Q: What does HSE give for N on O's site in beta-Ga2O3 [C2/m] (in its lowest form at each charge) (remark: not checked against measurements)?
A: The ΔE_f (q = -1, E_F = E_VBM) at a hydrostatic volume change ΔV/V_0 = -1.5% is 66 meV, the ΔE_f (q = -1, E_F = E_VBM) at a hydrostatic volume change ΔV/V_0 = +1.5% is -64 meV, the ΔE_form (-2% biaxial strain, (001) plane, q = -1, E_F at VBM) is 142 meV, the ΔE_form (+2% biaxial strain, (001) plane, q = -1, E_F at VBM) is -233 meV, the ΔE_f (q = -1, E_F = E_VBM) at -1% strain under uniaxial stress along [100] is 30 meV and the ΔE_f (q = -1, E_F = E_VBM) at +1% strain under uniaxial stress along [100] is -32 meV.

Task: estimate the PBE0-D3(BJ)//ωB97X-D3(BJ) result for the gas-phase dissociative ionization e⁻ + La(iPrCp)3 → La(iPrCp)2⁺ (rearranged) + iPrCp + 2 e⁻ (remark: not checked against measurements).
Answer: thermodynamic threshold (T = 0 K) 8.27 eV

Task: estimate the r²SCAN result for 1/6[11-2](111) slip in TiAl [P4/mmm, No. 123] (under 2% tensile biaxial strain in the plane) (remark: not checked against measurements).
Answer: maximum restoring stress, relaxation along the plane normal only 5.58 GPa

Q: What does HSE06 on r2SCAN geometries give for an O atom (bonded to 4 In; 2.66 Å from the defect) at interstitial H (charge -1; as a hydroxyl; nearest metals In at 2.4 Å, In at 2.6 Å, In at 2.7 Å, In at 2.8 Å and Ga at 3.1 Å) in amorphous indium gallium oxide with an atomic In:Ga ratio of 2:1 (remark: such values missed their lab check; a learned potential made the glass; metals trap two of the electrons, and in HSE06 such forms are almost never as stable as charge +1; the sign means little, as η is near 1)?
A: The ¹⁷O quadrupolar coupling constant C_Q is 2.74 MHz.

Task: estimate the LAK result for CsCl-type MgAu (remark: not checked against measurements).
Answer: product of bulk resistivity and electron mean free path, ρ₀λ, for constant mean free path 8.78 ×10⁻¹⁶ Ω m²

Task: estimate the transition-state theory on HSE06-D3(BJ)//r2SCAN+rVV10 result for the etch step (*O)3SiF + CHF3(g) → (*O)2SiF2 + *OCHF2 (CHF3 breaking the Si-O back bond) on hydroxylated α-cristobalite SiO2(101) (4.9 OH/nm², single silanols) (1.63 nm² cell) (remark: r2SCAN+rVV10 missed its lab check on barriers).
Answer: log10 of the rate of passage through the TS in s⁻¹ per free site from the gas-phase reactant at 1 Torr and 25 °C -45.9, log10 of the rate of passage through the TS in s⁻¹ per free site from the gas-phase reactant at 1 Torr and 250 °C -25.5, log10 of the rate of passage through the TS in s⁻¹ per free site from the gas-phase reactant at 1 Torr and 600 °C -14.4, log₁₀[k(25 °C)/s⁻¹] for reaction from the adsorbed complex -39.7, log₁₀[k(250 °C)/s⁻¹] for reaction from the adsorbed complex -17.5 and log₁₀[k(600 °C)/s⁻¹] for reaction from the adsorbed complex -5.7

Q: What does HSE give for interstitial molybdenum in monoclinic HfO2 (charge -3, spin 1/2, about C1 symmetry, nucleus: Mo with 4 O at 2.10 to 2.23 Å and 6 Hf at 2.55 to 2.75 Å, part of the defect and with the most spin) (remark: not checked against measurements; this charge is never the stable one)?
A: The molybdenum-95 NQCC is -8.20 MHz and the asymmetry parameter η is 0.87.

Task: estimate the r2SCAN+rVV10 result for Si-substituted HfO2 with the tetragonal P42/nmc structure and an Si cation fraction of 6.25% (stress-free, one quasi-random Hf30Si2O64 cell) (remark: the tetragonal cell is distorted, and is tetragonal only on average).
Answer: mass per unit volume 10.160 g/cm^3

Task: estimate the r2SCAN+rVV10 result for an antiparallel bilayer of WSi2N4 on MoSi2N4 sliding from AbBcBbA BaAcAaB to AbBcBbA CbBaBbC stacking (sites lettered from the bottom, anions in capitals, strained to a common lattice) (remark: not checked against measurements).
Answer: a 2.893 Å, biaxial strain ε applied to the MoSi2N4 layer 0.07 %, biaxial strain ε applied to the WSi2N4 layer -0.07 %, change in the electrostatic potential discontinuity, top-side minus bottom-side vacuum 0.0 mV, 2D switchable OOP polarization (half the absolute change in dipole moment per area) 0.000 pC/m and interlayer binding energy (in AbBcBbA BaAcAaB stacking) 29.50 meV/Å²

Q: What does HSE06 on r2SCAN+rVV10 geometries give for w-Al0.75Sc0.25N:Ga with Ga at 25% of cation sites (stress-free, one quasi-random Al24Sc12Ga12N48 cell, uniform polarization reversal through the layered hexagonal structure) (remark: not checked against measurements)?
A: The energy barrier to polarisation reversal, ΔE_b is 187.5 meV per formula unit.

Task: estimate the transition-state theory on rev-vdW-DF2//r2SCAN+rVV10 result for the reaction N-H* + SiH2(NEt2)2 → N-SiH2(NEt2)* + HNEt2 (SiH2(NEt2)2 = bis(diethylamino)silane) on amorphous Si3N4 surface with 4.3 NH2 nm⁻² and 4.3 NH nm⁻² (2.33 nm² cell, gas at 10 Pa) (remark: this method missed its lab check on sticking probabilities; its edge-sharing tetrahedra may be unusually reactive; one patch of a glass that a learned potential made; the slab has a lower form).
Answer: log10 of the net turnover frequency in s⁻¹ at 150 °C, neglecting competing reactions -9.3, log10 of the net turnover frequency in s⁻¹ at 250 °C, neglecting competing reactions -8.1, log10 of the net turnover frequency in s⁻¹ at 350 °C, neglecting competing reactions -7.4 and log10 of the net turnover frequency in s⁻¹ at 450 °C, neglecting competing reactions -6.8

Q: What does r2SCAN+rVV10 give for an O atom (bonded to Ru) of intact adsorbed RuO4 on Ir(111) surface with a 1/4 ML (2×2) oxygen overlayer in fcc hollow sites (coverage 0.98 per nm²) (remark: a bond of the surface opens)?
A: The d_O-Ru is 1.67 Å and the Δz above the uppermost heavy atom of the adsorbate-free surface is 3.2 Å.

Task: estimate the r2SCAN+rVV10 result for a parallel-stacked WS2-on-MoS2 heterobilayer in the AbA BcB configuration (sites lettered from the bottom, anions in capitals, strained to a common lattice) (remark: not checked against measurements).
Answer: distance from the top atomic plane of the lower layer to the bottom atomic plane of the upper layer 3.126 Å, potential step ΔV (upper minus lower vacuum) -22.3 mV, rigid-layer shear mode frequency 18.8 1/cm, layer-breathing mode (LBM) frequency for rigid layers 32.5 1/cm and transferred electron density Δn (bottom layer → top layer) 0.72 ×10¹² cm⁻²

Q: What does transition-state theory on rev-vdW-DF2//r2SCAN+rVV10 give for the reaction SiH4 → SiH3* + H* on clean (0001) facet of Ru (1.01 nm² cell, gas at 10 Pa) (remark: this method missed its lab check on sticking probabilities; a lower, reacted state exists; an upper limit; no saddle was found)?
A: The log10 γ (γ = reaction probability per collision) at 250 °C is 0.0.

Task: estimate the ωB97M-V/SMD//B3LYP-D4 with no outer waters result for [Ge(C2H4NO2)(OH)5]²⁻ dissolved in water (octahedral, singlet, ligand bound by 1 amine N; ligand, in any protonation state: glycinate).
Answer: HOMO energy -9.672 eV, LUMO energy (may be a diffuse state) 0.864 eV, continuum-model energy of solvation -873.2 kJ/mol and electric dipole moment with respect to the center of mass 10.18 D

Q: What does scalar-relativistic Hartree-Fock give for an isolated pair of neutral Tc and In atoms (lowest electronic state found, relative to the separate atoms) (remark: not checked against measurements)?
A: The interaction potential at an internuclear distance of 1.4 Å is 50.14 eV, the interaction potential at an internuclear distance of 1.5 Å is 34.73 eV, the interaction potential at an internuclear distance of 1.6 Å is 23.40 eV, the interaction potential at an internuclear distance of 1.8 Å is 10.64 eV, the interaction potential at an internuclear distance of 2 Å is 4.787 eV and the interaction potential at an internuclear distance of 2.2 Å is 2.125 eV.

Q: What does r2SCAN-D4//ωB97X-D3(BJ) give for the gas-phase dissociative electron attachment e⁻ + BF3(SMe2) → BF3⁻ + Me2S (remark: not checked against measurements)?
A: The thermodynamic threshold (T = 0 K) is 0.89 eV.

Task: estimate the harmonic transition-state theory on rev-vdW-DF2 result for the reaction Al(C2H5)2(hfac)* → Al(C2H5)(hfac)* + C2H5* on Al-terminated θ-CuAl2(001) (hfac: hexafluoroacetylacetonate) (remark: this method missed its lab check on barriers; the barrier may be too low, as DFT didn't follow the whole path).
Answer: log10(k_1/s⁻¹), forward step, T = 200 °C 7.9, log10(k_1/s⁻¹), forward step, T = 300 °C 8.7, log10(k_1/s⁻¹), forward step, T = 400 °C 9.3, log10 of the reverse rate constant in s⁻¹ at 300 °C, per site at unit coverages 4.8 and reactive sticking coefficient at 300 °C (log10) 0.0

Q: What does LAK on r2SCAN geometries give for an O atom (bonded to 2 Ga and 1 Zn; 2.49 Å from the defect) at an O vacancy holding two H (charge 0; as two H on metals; the missing O was bonded to 2 Ga and 1 Zn; nearest metals Ga at 1.9 Å, Zn at 2.1 Å, Ga at 2.5 Å, Ga at 3.1 Å and Zn at 3.4 Å) in amorphous form of InGaZnO4 (remark: such values missed their lab check; a learned potential made the glass)?
A: The ¹⁷O quadrupolar coupling constant C_Q is 5.02 MHz.

Task: estimate the ωB97M-V//PBE0-D3(BJ) result for the gas-phase reaction ZrCl4(NMe3) → ZrCl4 + NMe3 (remark: not checked against measurements).
Answer: bond dissociation enthalpy at 298 K 101.6 kJ/mol, ΔG (298 K, 1 bar) 51 kJ/mol, ΔG (500 K, 1 bar) 16 kJ/mol and ΔG (700 K, 1 bar) -18 kJ/mol

Q: What does HSE06 on r2SCAN geometries give for F-43m SiGe containing 7.3×10²⁰ cm⁻³ of Al_Ge defects (3.12% of Ge sites) (ordered alloy, periodic array of neutral dopants, at the undoped r2SCAN lattice, no spin-orbit coupling) (remark: this method missed its lab check)?
A: The optical effective mass of holes m*_opt is 0.325 m_e and the bare plasma energy is 1.76 eV.

Task: estimate the CCSD(T)//ωB97X-D3(BJ) result for the gas-phase dissociative ionization e⁻ + InMe(NMe3) → In(NMe3) + CH3⁺ + 2 e⁻ (remark: not checked against measurements).
Answer: thermodynamic threshold (T = 0 K) 12.12 eV

Task: estimate the RPBE on rescaled r2SCAN geometries result for a freestanding 0.63 nm thick membrane with (100) surface orientation, made of Mo [Im-3m, No. 229] (4 atomic layers) (remark: functionals differ widely on its moments).
Answer: electronic density of states at the Fermi energy, N(E_F) 1.50 states/(eV atom)

Task: estimate the harmonic transition-state theory on RPBE//rev-vdW-DF2 result for the dissociation of adsorbed PO into adsorbed O and P on the Ni-terminated δ-Ni2Si(100) surface (lattice parameters b < a < c) (remark: the surface itself rearranges).
Answer: log10 of the reverse rate constant in s⁻¹ at 300 °C, per site at unit coverages 5.0